When the reaction SiH2(NEt2)2 → SiH(NEt2)2* + H* (SiH2(NEt2)2 = bis(diethylamino)silane) at a full inhibitor layer of aniline (bound by aniline → C6H6N* + ½ H2; 2.6 per nm²), less one molecule per cell, on pristine Mo(110) (1.54 nm² cell) is calculated with optB88-vdW//r²SCAN+rVV10 (remark: not checked against measurements), the transition-state energy relative to the separated reactants is -2.42 eV, the activation energy from the adsorbed state is 0.19 eV and the energy change of reaction from isolated reactants to adsorbed products is -2.70 eV.

When the reaction O-H* + Si(nPr)Cl3 → O-Si(nPr)Cl2* + HCl (first ligand exchange) on a-SiO2 with 4.1 OH/nm² (1.45 nm² cell) is calculated with transition-state theory on r²SCAN+rVV10 (remark: this method missed its lab check on barriers; a higher saddle may lie on the way; one patch of a glass that a learned potential made), the log10 of the rate constant in s⁻¹ from the adsorbed state at 300 °C is 0.7 and the log10 of the rate constant in s⁻¹ from the adsorbed state at 400 °C is 2.3.

When ZrO2:Ge (9.38 cat%) in the monoclinic P21/c phase (stress-free, one quasi-random Zr29Ge3O64 cell) is calculated with DFT-LDA (remark: not checked against measurements), the average high-frequency dielectric constant ε∞ is 5.22.

We ran LAK on r²SCAN geometries on a Ga atom (bonded to 4 O at 1.83 to 1.87 Å) in a-InGaZnO4 (low density, 5.53 g/cc) (defect-free, quenched sample 4) (remark: such values missed their lab check; a learned potential made the glass) and found that its quadrupole interaction constant C_Q of the ⁷¹Ga nucleus is -5.2 MHz.

We ran B2GP-PLYP-D3(BJ)//ωB97X-D3(BJ) on the CBr + N⁺ + 2e⁻ channel in the electron ionization of gas-phase BrCN (parent molecule: cyanogen bromide) (remark: this method's mean absolute error is over its lab check's limit) and found that its minimum energy thermochemically required for the reaction at 0 K is 22.56 eV.

When the transition state of the gas-phase ligand exchange TaF5 + SiH3N(CH3)2 → Ta(N(CH3)2)F4 + SiH3F (singlet path) is calculated with ωB97X-D3(BJ), the r(Ta–F) for the bond being broken is 2.21 Å, the Mayer bond order (MBO) of the Ta–F bond being broken is 0.31, the r(Si–N) for the bond being broken is 2.35 Å, the Mayer bond order (MBO) of the Si–N bond being broken is 0.32, the interatomic distance R(Ta-N) of the incipient bond is 2.07 Å and the Mayer bond order of the forming Ta-N bond is 0.82.

We ran rev-vdW-DF2 on Cl in place of one Si atom 4.5 Å below the Si-terminated CoSi2(111) surface (remark: this method missed its lab check on pure metals; the thin clean slab is slightly more stable with its upper planes slid) and found that its E_sub (Cl from HCl(g) − ½H2(g), Si to Si(s)) is 2.96 eV and its E_segr from a like site at 6.1 Å depth to this site (negative if exothermic) is -0.02 eV.

When a copper interstitial defect (Cu_i) in CuAu-ordered GaAlAs2 [P-4m2, No. 115] (an ordered alloy, with the pure elements as reservoirs) is calculated with HSE06 hybrid DFT (remark: a lower state may be missing; not checked against measurements), the defect formation enthalpy with the Fermi energy at midgap is 1.25 eV, the most stable charge state with the Fermi level at midgap is 1 e, the formation energy (charge +1, Fermi level at VBM) is 0.32 eV and the formation energy (charge 0, Fermi level at VBM) is 2.00 eV.